## amorphous SiO2 with 4.1 OH per nm², N atom (in C2H8NSi; bonded to 2 C and Si; accepting an H bond from O) of the adsorbed product of the step O-SiH(NMe2)2* → O-SiH2(NMe2)* + MeN=CH2 (earlier: SiH(NMe2)3 binds at O-H and loses NMe2 as HNMe2), coverage 0.69 per nm²
r2SCAN+rVV10 results
remark: one small patch, and a learned potential made the glass; the surface is metastable, as it has a lower form; the product may have lower forms
r(N-C): 1.47 Å
r(N-Si): 1.75 Å
r(H···A) as hydrogen-bond acceptor from O–H: 1.66 Å
vertical position with respect to the top non-H surface atom prior to adsorption: 0.3 Å

## hydroxylated monoclinic HfO$_{2}$($\bar{1}$11) surface (2.3 terminal OH/nm², 2.3 bridging OH/nm²), N atom (bonded to 2 C and Si; accepting an H bond from O) of intact adsorbed SiH3(NiPr2), coverage 0.76 per nm²
r2SCAN+rVV10 results
r(N-C): 1.49 Å
r(N-Si): 1.76 Å
r(H···A) as hydrogen-bond acceptor from O–H: 1.67 Å
vertical position with respect to the top non-H surface atom prior to adsorption: 1.8 Å

## bare Ru(0001), N atom (in C2H6N; bonded to 2 C, and to 2 Ru of the surface) of the adsorbed product of the step SiMe3(NMe2) → SiMe3* + NMe2*, coverage 0.99 per nm²
r2SCAN+rVV10 results
remark: the product may have lower forms
r(N-C): 1.46 Å
d(N–Ru_surf): 2.13 Å
vertical position with respect to the top non-H surface atom prior to adsorption: 1.8 Å